{"formula": "monoclinic zirconium(IV) oxide", "sg": "P2_1/c", "case": "Fe_Zr, charge state -1, 5 unpaired electrons, free-carrier scattering neglected, defect concentration 1 × 10²⁰ cm⁻³", "xc": "PBEsol (partly with r2SCAN force constants) + T-matrix and Boltzmann transport", "remark": "the same calculation in r2SCAN missed its lab check on dopants that give free carriers; the defect's scattering is probably a little low; leaves out scattering by the defect's spin or reorientation; the host's anharmonic force constants fit less well than usual", "avg. phonon-defect relaxation rate 1/τ_def (f = 1.5 THz) [ns⁻¹]": 3.2, "avg. phonon-defect relaxation rate 1/τ_def (f = 2 THz) [ns⁻¹]": 13, "avg. phonon-defect relaxation rate 1/τ_def (f = 3 THz) [ns⁻¹]": 77, "avg. phonon-defect relaxation rate 1/τ_def (f = 4 THz) [ns⁻¹]": 70, "avg. phonon-defect relaxation rate 1/τ_def (f = 6 THz) [ns⁻¹]": 68, "avg. phonon-defect relaxation rate 1/τ_def (f = 8 THz) [ns⁻¹]": 85}
{"formula": "molybdenum monocarbide (MoC)", "sg": "P-6m2", "case": "vacancy-mediated Zn diffusion, on the Mo sublattice, in a pair with one Mo vacancy", "xc": "RPBE on r2SCAN geometries", "remark": "the same calculation in r2SCAN missed its lab check", "E_a for diffusion at constant c_v [eV]": 2.15}
{"formula": "pristine surface of amorphous Al2O3", "case": "Si atom (in C3H9Si; bonded to 3 C, and to O of the surface) of reacted SiMe3Cl (split into C3H9Si (on O) and Cl (on Al)), coverage 0.90 × 10¹⁴ cm⁻²", "xc": "r2SCAN ΔSCF on r2SCAN+rVV10 geometries", "remark": "not checked against measurements; one small patch, and a learned potential made the glass; other products may be lower", "Si 2p3/2 BE shift referenced to Si attached to 3 C and one Cl in chlorotrimethylsilane vapor [eV]": -0.26, "initial-state part of the Si 2p3/2 shift relative to Si bonded to 3 C and Cl in gaseous SiMe3Cl [eV]": 0.40, "ΔBE_FS(Si 2p3/2) vs. Si bonded to 3 C and Cl in gas-phase (CH3)3SiCl [eV]": -0.66}
{"formula": "HCOOH on the bare InP(110) surface", "case": "adsorbed without dissociation, 0.68/nm²", "xc": "r2SCAN+rVV10", "shortest O-In bond length between adsorbate and surface [angstrom]": 2.29, "largest change in O-H bond length on adsorption [angstrom]": 0.048, "largest change in C-O bond length on adsorption [angstrom]": -0.046, "largest change in C-H bond length on adsorption [angstrom]": -0.002}
{"formula": "Rh(C2H4)2(C5H7O2) on NH-precovered Rh(211) (7.9 NH per nm²)", "case": "1.78 nm² cell, acac: acetylacetonate", "xc": "RPBE//rev-vdW-DF2", "remark": "the same calculation in rev-vdW-DF2 missed its lab check on clean surfaces; it binds differently on the clean surface", "coverage-induced change in adsorption energy from the clean surface (positive if weaker) [eV]": 0.53}
{"formula": "H/Si(100)-(2×1) at 1 ML coverage (one H on each dimerized Si)", "case": "band of the skeletal bend at Si bonded to C, two O and Si (the 2nd highest in wavenumber of 3 such; one mode per cell) at the reacting site after the step Si-H* + SiPh(OMe)3 → Si-SiPh(OMe)2* + MeOH, supercell cross-section 1.2 nm²", "xc": "DFT-PBEsol", "remark": "not checked against measurements; the product may have lower forms; rough, from few k-points", "in-plane infrared intensity I_x + I_y per cell [km/mol]": 23}
{"formula": "CoSi2", "sg": "Fm-3m", "case": "interstitial Mo next to a vacancy of Co, in a hole beside the vacant site", "xc": "r2SCAN + defect scattering theory", "remark": "not checked against measurements", "residual resistivity increase per at.% of defects, dilute limit [μΩ cm per at.%]": 24.0}
{"formula": "non-crystalline In-Ga oxide of metal composition In:Ga = 2:1", "case": "Ga atom (bonded to 4 O at 1.82 to 1.86 Å), non-defective cell, melt-quench realization 8", "xc": "LAK on r2SCAN geometries", "remark": "such values missed their lab check; a learned potential made the glass", "⁷¹Ga quadrupolar coupling constant C_Q [MHz]": 16.2}
{"formula": "AlIr", "sg": "Pm-3m", "case": "Br_i, another low-energy site, Br with 2 Al and 4 Ir neighbors, 1.57 Å from the nearest ideal Al lattice position", "xc": "r2SCAN+rVV10 on rescaled r2SCAN geometries", "remark": "not checked against measurements; the real crystal is probably full of vacancies, unlike this ideal one; the small cell strains the interstitial, raising its energy", "ZPE-uncorrected site energy measured from the r2SCAN-preferred bromine site (coordination of 2 Al and 4 Ir) [eV]": 0.01}
{"formula": "wurtzite GaN", "sg": "P63mc", "case": "Fe on Ga's site next to Li on Ga's site, charge -2, spin 5/2, about Cs symmetry, nucleus: N with 1 Fe at 1.88 Å, 2 Ga at 1.88 Å and 1 Li at 2.08 Å, 1.88 Å from the atom with the most spin", "xc": "DFT-HSE06", "isotropic ¹⁴N hfcc [MHz]": 5.45, "nitrogen-14 anisotropic hyperfine parameter (A∥ − a)/2 [MHz]": 0.89, "quadrupolar coupling constant C_Q for nitrogen-14 [MHz]": -1.37, "electric field gradient asymmetry parameter": 0.84, "spin density integrated over the atom's Voronoi cell [electrons]": 0.257, "local s-channel spin population (PAW-sphere projection) [electrons]": 0.011}
{"formula": "non-crystalline Ga-Zn oxide of metal composition Ga:Zn = 5:1", "case": "O atom (bonded to 3 Ga; 2.60 Å from the defect) at an O vacancy (charge +2; the missing O was bonded to 3 Ga and 1 Zn; nearest metals Zn at 2.3 Å, Ga at 2.4 Å, Ga at 2.5 Å, Ga at 2.6 Å and Ga at 3.2 Å)", "xc": "HSE06 on r2SCAN geometries", "remark": "such values missed their lab check; a learned potential made the glass; includes a lasting rearrangement of the glass", "oxygen-17 quadrupolar coupling C_Q [MHz]": 6.41}
{"formula": "carborundum (SiC)", "sg": "F-43m", "case": "stretched along [210], otherwise unconstrained", "xc": "DFT-PBEsol", "remark": "not checked against measurements", "critical engineering strain ε_c at peak tensile stress [%]": 30}
{"formula": "amorphous In-Ga-Zn oxide (In:Ga:Zn = 2:3:1)", "case": "In atom (bonded to 4 O; to 5 O without the defect; 3.43 Å from the defect) at interstitial H (charge +1; as a hydroxyl; nearest metals Ga at 2.4 Å, In at 2.5 Å, Ga at 2.5 Å, Ga at 2.8 Å and Ga at 3.0 Å)", "xc": "LAK on r2SCAN geometries", "remark": "such values missed their lab check, which had only other elements; a learned potential made the glass; includes a lasting rearrangement of the glass; the sign means little, as η is near 1", "¹¹⁵In NMR quadrupolar coupling parameter C_Q [MHz]": 151}
{"formula": "wurtzite AlN", "sg": "P63mc", "case": "Hf on Al's site next to S on N's site, charge 0, spin 1, about C3v symmetry, nucleus: Al with 3 N at 1.85 to 1.87 Å and 1 S at 2.19 Å, 3.76 Å from the atom with the most spin, mean of 3 alike", "xc": "DD-PBE0 on HSE06 geometries", "e²qQ/h of ²⁷Al [MHz]": 9.15, "spin density integrated over the atom's Voronoi cell [electrons]": 0.033}
{"formula": "bixbyite scandium sesquioxide", "case": "F_O-F_O, ground-state configuration in each charge state", "xc": "DFT-r2SCAN", "remark": "the pair may not be bound; not checked against measurements", "defect relaxation volume in charge state +2 at E_F = E_VBM [Å^3]": 3.1, "relaxation volume in charge state +2 with the Fermi level at the conduction band minimum [Å^3]": 5.7, "biaxial strain coefficient of the defect formation energy ((001) plane, tensile positive), lowest value over all orientations, charge state +2, Fermi energy at the valence-band edge [meV/%]": -47, "(dE_f/dε_∥)_max over orientations, (001) biaxial strain, tension positive, q = +2, E_F = E_VBM [meV/%]": -31, "lowest slope of formation energy vs. tensile strain among defect orientations, uniaxial stress along [110], charge +2, Fermi level at the valence band maximum [meV/%]": -26, "maximum strain derivative of the defect formation energy over orientations, uniaxial tension along [110], charge state +2, Fermi level at the VBM [meV/%]": -3}
{"formula": "elemental iron (Fe)", "sg": "Im-3m", "case": "cleavage along a (110) plane decorated with H interstitials, 1 H per 4 primitive in-plane unit cells (planar density 4.55 × 10¹⁴ cm⁻²), electrically neutral cell, fracture plane between layers initially 1.97 Å apart", "xc": "DFT-PBEsol", "normal traction T_n at rigid opening δ = 0.25 Å [GPa]": 30.1, "normal traction T_n at rigid opening δ = 0.45 Å [GPa]": 38.1, "normal traction T_n at rigid opening δ = 0.53 Å [GPa]": 38.7, "normal traction T_n at rigid opening δ = 0.65 Å [GPa]": 37.8, "normal traction T_n at rigid opening δ = 0.9 Å [GPa]": 31.9, "normal traction T_n at rigid opening δ = 1.4 Å [GPa]": 17.9}
{"formula": "gaseous MoH(CO)5", "case": "name: pentacarbonylhydridomolybdenum", "xc": "binary-encounter-Bethe (BEB) theory on G0W0 levels//ωB97X-D3(BJ)", "remark": "not checked against measurements", "electron-impact ionization rate constant (Maxwellian EEDF, T_e = 2 eV) [m³/s]": 8.1e-16, "electron-impact ionization rate constant (Maxwellian EEDF, T_e = 3 eV) [m³/s]": 5e-15, "electron-impact ionization rate constant (Maxwellian EEDF, T_e = 5 eV) [m³/s]": 2.8e-14, "electron-impact ionization rate constant (Maxwellian EEDF, T_e = 10 eV) [m³/s]": 1.4e-13}
{"formula": "monoclinic hafnium(IV) oxide", "sg": "P2_1/c", "case": "S_O-Ca_Hf, ground-state configuration in each charge state", "xc": "DFT-HSE06", "remark": "not checked against measurements", "shift of the defect formation energy on -1.5% hydrostatic volume change, q = +2, Fermi level pinned at the valence band maximum [meV]": 297, "shift of the defect formation energy on +1.5% hydrostatic volume change, q = +2, Fermi level pinned at the valence band maximum [meV]": -319, "change in defect formation energy at -2% biaxial strain in the (001) plane for charge state +2, with the Fermi level at the VBM [meV]": 604, "change in defect formation energy at +2% biaxial strain in the (001) plane for charge state +2, with the Fermi level at the VBM [meV]": -725, "change in defect formation energy at -1% strain under uniaxial stress along [100], charge state +2, Fermi level at the VBM [meV]": 112, "change in defect formation energy at +1% strain under uniaxial stress along [100], charge state +2, Fermi level at the VBM [meV]": -120}
{"formula": "a Si vacancy with added H near the interface of Si3N4 on Si(001)", "case": "1.2 Å into the Si from interface 1", "xc": "DFT-HSE06", "remark": "one site in one model; the passivant doesn't stay bonded at the defect; its rebonding leaves an atom further out short of a bond; its depth differs with its charge", "net spin moment, q = 0 [μB]": 1, "shortest bond length of the H atom, to N, charge state 0 [angstrom]": 1.015, "q_IAO(H), charge state 0 [e]": 0.32, "largest Hirshfeld-projected spin on any one atom, an Si atom, charge state 0 [μB]": 0.45}
{"formula": "gas-phase protolysis Ti(N(CH3)2)2Cl2 + N2H4 → Ti(N(CH3)2)2(NH2NH)Cl + HCl", "xc": "PW6B95-D3(BJ)//ωB97X-D3(BJ)", "remark": "the same calculation in ωB97M-V missed its lab check on transition metals' reaction enthalpies", "enthalpy change from reactants to products at 298 K [kJ mol⁻¹]": 58.1}
{"formula": "near-interface Ge dangling bond with three Ge back-bonds at GeO2/Ge(001)", "case": "1.5 Å into the Ge from interface 2, total charge 0, reaction: Ge• + HF → Ge-F + H", "xc": "r2SCAN + transition-state theory with a kT/h prefactor", "remark": "one path at one site in one model; the released atom ends up bonded, not free; not checked against measurements", "log10 of the ZPE-corrected forward rate constant in s⁻¹ at 125 °C": -4.3, "log10 of the ZPE-corrected forward rate constant in s⁻¹ at 400 °C": 3.0, "log10 of the reverse-reaction rate per second with zero-point vibrational energy correction, 125 °C": 8.3, "log10 of the reverse-reaction rate per second with zero-point vibrational energy correction, 400 °C": 10.4}
{"formula": "β-Si3N4(0001) with surface densities of 6.0 nm⁻² for NH2 and 6.0 nm⁻² for NH", "case": "gain peak (mostly the symmetric N-H stretch of weakly hydrogen-bonded NH2 bonded to Si; the lower in wavenumber of 2 such) in the infrared difference spectrum (after less before, reacting groups only, field normal to the surface, 20 cm-1 line width) of the step N-H* + Mo(NtBu)2(NMe2)2 → N-Mo(NtBu)2(NMe2)* + HNMe2, supercell cross-section 1.5 nm²", "xc": "r2SCAN+rVV10", "remark": "not checked against measurements; the product may have lower forms", "IR intensity gained per cell (single-line equivalent at equal height) [km/mol]": 12}
{"formula": "additional zinc atom in an amorphous SiBCN matrix containing 8% hydrogen", "case": "charge state 0, ground-state site in each structural model, averaged over models", "xc": "r2SCAN+rVV10 on r2SCAN geometries", "remark": "not checked against measurements; the glass is a bond-switching model; the guest binds to a flaw of the glass in some cells; the glass settled further in some cells", "solution energy with bulk zinc as the reference state [eV]": -1.08, "dissolution energy with respect to a free Zn atom [eV]": -2.77}
{"formula": "the reaction Ir(C2H4)2(Cp)* → Ir(C2H4)(Cp)* + C2H4* on Ir(111) precovered with 5.6 CO per nm²", "case": "1.61 nm² cell", "xc": "optB88-vdW//rev-vdW-DF2", "remark": "the same calculation in rev-vdW-DF2 missed its lab check on clean surfaces' barriers; DFT didn't follow the whole path; the clean surface's value is doubtful; it binds differently on the clean surface", "difference in gas-referenced transition-state energy between the covered and clean surfaces (covered − clean) [eV]": 0.25}
{"formula": "bare Au(111)", "case": "ordered monolayer of the amine C10H6F17N (R-NH2 → RNH2*, R = 1H,1H,2H,2H-perfluorodecyl), 3.43 molecules per nm², 1 per cell", "xc": "BEEF-vdW on rev-vdW-DF2 geometries", "remark": "this kind of calculation missed its lab check; such changes were mostly too negative; without the herringbone reconstruction", "overlayer-induced change in work function ΔW [eV]": -0.85}
{"formula": "non-crystalline Ga-Zn oxide of metal composition Ga:Zn = 1:1", "case": "Zn atom (bonded to 4 O; 2.52 Å from the defect) at interstitial H (charge -1; as a hydroxyl; nearest metals Zn at 2.5 Å, Ga at 2.6 Å, Ga at 2.6 Å, Zn at 2.7 Å and Zn at 2.9 Å)", "xc": "DFT-r2SCAN", "remark": "such values missed their lab check; a learned potential made the glass; metals trap two of the electrons", "C_Q (e²qQ/h) of ⁶⁷Zn [MHz]": 18.2, "quadrupolar asymmetry parameter η_Q": 0.87}
{"formula": "gaseous Al(iBu)2", "case": "name: diisobutylaluminium", "xc": "binary-encounter-Bethe (BEB) theory on G0W0 levels//ωB97X-D3(BJ)", "remark": "not checked against measurements", "electron ionization (EI) cross-section peak energy [eV]": 68}
{"formula": "zincblende GeSi", "sg": "F-43m", "case": "W_Si, chemically ordered alloy, most stable configuration at every charge state", "xc": "DFT-r2SCAN", "remark": "the same atoms are lower as another defect; the spin is unsure; one charge would lose its carrier to a band; not checked against measurements", "acceptor ionization energy (0/-) [eV]": 0.82, "d(E_T − E_V)/dp, 0/-1 level [meV/GPa]": -6, "shift per unit pressure of the (0/-1) trap depth measured from the conduction band edge, E_C − E_T [meV/GPa]": -11}
{"formula": "ligand dissociation over Al-terminated NiAl(100) (*Ni(CH3CH(CH2)NCHCHNCH(CH3)CH3) → *Ni + *CH3CH(CH2)NCHCHNCH(CH3)CH3)", "xc": "r2SCAN+rVV10//rev-vdW-DF2", "remark": "the same calculation in rev-vdW-DF2 missed its lab check", "barrier height from the adsorbed reactant to the transition state [eV]": 1.18}
{"formula": "third intermediate in the aqueous cleavage of the Si-O bond of Si(OSiH3)2F-OSiH3 (a cluster model of SiO2) by acid hydrolysis with H3O⁺", "case": "3 further explicit waters, etchant at 1 mol/L, associative path; at this point: adduct", "xc": "ωB97M-V/SMD//B3LYP-D4", "Wiberg bond order (WBO) of the silicon–oxygen bond to the leaving group": 0.33, "IAO net charge q(Si) of the central atom [e]": 1.94, "net atomic charge of the leaving O from IAO population analysis [e]": -0.83}
{"formula": "aqueous [Ta(C6H5O)(OH)5]⁻", "case": "octahedral, singlet, ligand bound by 1 phenolic O; ligand, in any protonation state: phenolate", "xc": "B3LYP-D4/C-PCM with 12 explicit outer waters", "mean bond length from Ta to the ligand's phenolic O [angstrom]": 2.072, "mean tantalum–oxygen distance for coordinated OH⁻ [angstrom]": 1.991, "no. of H-bonds donated to outer H₂O": 5, "n_HB accepted from outer-shell waters": 5}
{"formula": "anatase titanium(IV) oxide", "case": "N_O-N_O, charge +1, spin 1/2, about Cs symmetry, nucleus: O with 3 Ti at 1.84 to 1.95 Å, 2.63 Å from the atom with the most spin", "xc": "DFT-HSE06", "remark": "this charge is never the stable one", "principal component of A(¹⁷O) with the smallest absolute value [MHz]": 0.36, "intermediate-magnitude principal value of the ¹⁷O hyperfine tensor [MHz]": 1.29, "principal component of A(¹⁷O) with the largest absolute value [MHz]": -3.17, "core-polarization contribution to the ¹⁷O isotropic hyperfine coupling constant [MHz]": 0.96}